Computed values

Within rev-vdW-DF2//r2SCAN+rVV10, the reaction [C4H9O3P]H* + RuCp2 → [C4H9O3P]Ru(C5H5)* + CpH (RuCp2 = bis(cyclopentadienyl)ruthenium) at a full inhibitor layer of butylphosphonic acid (bound by BuPO3H2 + OH* → PC4H10O3* + H2O; 0.7 per nm²) on methylated a-SiO2 representing SiOCH, with surface densities of 2.8 nm⁻² for Si-CH3 and 1.4 nm⁻² for OH (1.45 nm² cell) (remark: not checked against measurements; one patch of a glass that a learned potential made; the slab may have a lower form) is found to have a ΔETS (vs. separated reactants) of 1.40 eV, an activation barrier from the adsorbed state of 2.07 eV, a reaction energy from the separated reactants to the adsorbed products of 0.45 eV and an overall energy change of reaction from isolated reactants to isolated products of 1.75 eV.